Simulation summary

a (001)-oriented tetragonal Ni₄P₂Y surface [P4₂/mnm] (3.6 Å thick layer) was studied in SevenNet-l3i5 (machine-learned potential), where its surface energy equals 1.58 J/m².
Within PBEsol, neutral antisite Ca on the Al sublattice (Ca_Al) in hexagonal AlCaCu₂ [P6₃/mmc] (32 atoms/cell) is found to have a DOS within ~0.4 eV of E_F of 0.473 states/eV per atom.
A neutral Ca vacancy (V_Ca) in monoclinic ordered Ba₀.₅Ca₀.₅N₂ [C2] (24 atoms/cell) was studied in PBEsol, where its DOS within ~0.4 eV of E_F equals 0.453 states/eV per atom.
tetragonal Mo₂Nb₃Ta₃W₄ [I4/mmm] was studied in N12, where its DOS within ~0.4 eV of E_F equals 0.754 states/eV per atom and its mixing energy relative to Ta₃W₂Mo and Nb₃W₂Mo in the P4/mmm structure equals 0.341 meV/atom.
Within r²SCAN, S-site Cl (Cl_S) in cubic ordered Hg₀.₂₅Zn₀.₇₅S [P4̄3m] (x_Cl = 6.25%) is found to have a calculated width of the largest electronic gap close to E_F of 1.657 eV and a calculated E_LUMO − E_HOMO of 0.000 eV.
A slab cut parallel to the (101̄0) plane of GeMn₂ (around 14 Å in thickness) was studied in BLYP, where its vacuum work function equals 3.78 eV.
Within rVV10, a sheet of NiPSe3 [C2/m] (2 layers) (remark: not the ground state) is found to have a DOS within ~0.2 eV of E_F of 0.436 states/eV per atom, a spin polarization ratio near the Fermi energy of 7.70 % and a largest local magnetic moment (spin contribution) of 1.111 μ_B.
monoclinic Cr₂O₈Sr₃ [C2] was studied in PBEsol+DMFT, where its largest persistent d-electron local moment in the paramagnet equals 0.897 μ_B, its largest instantaneous d-shell magnetic moment equals 1.777 μ_B and its quasiparticle mass enhancement equals 2.016.
Ir-site Fe (Fe_Ir) in rhombohedral Ir₂SrZn [R3̄m] (1 out of 16) was studied in PBEsol+DMFT, where its largest persistent d-electron local moment in the paramagnet equals 2.211 μ_B and its largest instantaneous d-shell magnetic moment equals 2.479 μ_B.
Within PBEsol, a slab cut parallel to the (101) plane of Au₅Co (film thickness ~11 Å, {331}-oriented with respect to the parent cubic axes, Ni in place of the outermost Au) is found to have a DOS within ~0.2 eV of E_F of 1.050 states/eV per atom, a spin polarization ratio near the Fermi energy of -57.87 % and a largest local magnetic moment (spin contribution) of 1.916 μ_B.
Within HSE06, triclinic Ge₄SSe₇Sn₄ [P1] is found to have a calculated band-gap energy of 1.30 eV.
Within DD-RSH-CAM, Si-site Pt (Pt_Si) in cubic N₂Si [Pa3̄] (1 out of 8) is found to have a calculated width of the largest electronic gap close to E_F of 5.497 eV and a calculated E_LUMO − E_HOMO of 5.497 eV.
Within HSE12s, triclinic Ir₄O₇Se [P1] (distant pair) (remark: doubtful: it includes the strain energy of another functional's geometry) is found to have a pairwise interaction energy ΔE_int (positive = repulsive) of -0.744 eV.
Pt-site Sb (Sb_Pt) in L12 InPt₃ [Pm3̄m] (1 out of 24) was studied in LDA (remark: doubtful: it includes the strain energy of another functional's geometry), where its ΔE_sub equals -0.10 eV.
Within GAM, Br substituting for S (next to 3 Mg and 3 Pb) in Mg2Pb3S3Se2 [C2/m] (1 in 9) (remark: doubtful: it relaxed to a cell whose proportions differ from the given one's by over 8%) is found to have a ΔE_sub of -0.01 eV.
a (110)-oriented cubic barium calcium tungstate surface (11.8 Å thick layer) was studied in HSE06, where its surface energy equals 0.96 J/m².